With DFT-r2SCAN, we obtain for YMgCu₁₀ (space group Pmmm, no. 47) a reflectance at 450 nm of 56 %, a reflectance at 550 nm of 65 %, a reflectance at 633 nm of 69 % and a reflectance at 650 nm of 71 %.
With DFT-r2SCAN, we obtain for TiNbC (space group R3̄m, no. 166) a reflectance at 450 nm of 48 %, a reflectance at 550 nm of 48 %, a reflectance at 633 nm of 50 % and a reflectance at 650 nm of 50 %.
Calculations on La₃Ni₈Ag (space group R3m, no. 160) with DFT-r2SCAN yield a reflectance at 450 nm of 53 %, a reflectance at 550 nm of 56 %, a reflectance at 633 nm of 55 % and a reflectance at 650 nm of 56 %.
Calculations on Pt₇Cu (space group Fm3̄m, no. 225) with DFT-r2SCAN yield a reflectance at 450 nm of 71 %, a reflectance at 550 nm of 76 %, a reflectance at 633 nm of 77 % and a reflectance at 650 nm of 77 %.